First-principles data

rev-vdW-DF2 gives an ordered monolayer of the carboxylic acid C13H10O2 (R-COOH → RCOO* + H*, R = biphenyl-4-yl, H* on a surface anion) on clean AlN(10-10) (areal density 3.24 nm⁻², 1-molecule supercell) (remark: this kind of calculation missed its lab check) a monolayer thickness (from the uncoated surface's top atom to the molecules', not counting H) of 8.3 Å. rev-vdW-DF2 predicts that an ordered monolayer of the sulfonic acid C12H26O3S (R-SO3H → RSO3* + ½ H2, R = dodecyl) on clean RuAl(110) (areal density 3.19 nm⁻², 2-molecule supercell) (remark: this kind of calculation missed its lab check; r2SCAN+rVV10's magnetism here may be an artefact) has a monolayer thickness (from the uncoated surface's top atom to the molecules', not counting H) of 12.1 Å. rev-vdW-DF2 gives an ordered monolayer of the thiol C18H38S (R-SH → RS* + ½ H2, R = octadecyl) on bare tetragonal W2N(001), of the β-Mo2N type (3.64 molecules per nm², 2 per cell) (remark: this kind of calculation missed its lab check) a monolayer thickness (from the uncoated surface's top atom to the molecules', not counting H) of 16.3 Å. rev-vdW-DF2 gives an ordered monolayer of the phosphonic acid C6H7O3P (R-PO(OH)2 → RPO3* + H2, R = phenyl) on bare Pt(111) substrate (areal density 5 nm⁻², 2-molecule supercell) (remark: this kind of calculation missed its lab check) a monolayer thickness (from the uncoated surface's top atom to the molecules', not counting H) of 7.1 Å.